grain-boundary Zn in bcc W, S3 (112)[1-10] symmetric tilt boundary (1 solute atom per 0.74 nm²) was studied in RPBE (remark: the same calculation in r2SCAN missed its lab check), where its segregation energy from a substitutional site in bulk W (negative if bound) (most stable site) equals -0.27 eV.